Crystal, Space group, System, Method, Result
NaFeNb₂O₆, P4₂/nmc, "wavelength: 633, thickness: 10", r2SCAN, average 700–1350 nm optical absorption per particle volume for a small spherical nanoparticle in water 24.5 μm² per μm³; mean imaginary relative permittivity ε″ due to interband transitions in the 800–2500 nm range 4.1
Ca₃Sc₄O₈, R3̄m, -, r2SCAN, average 700–1350 nm optical absorption per particle volume for a small spherical nanoparticle in water 45.3 μm² per μm³; average 400–700 nm optical absorption per particle volume for a small spherical nanoparticle in water 7.4 μm² per μm³
LiTiO₂, I4₁/amd, -, r2SCAN, average 700–1350 nm optical absorption per particle volume for a small spherical nanoparticle in water 9.8 μm² per μm³; average 400–700 nm optical absorption per particle volume for a small spherical nanoparticle in water 39.2 μm² per μm³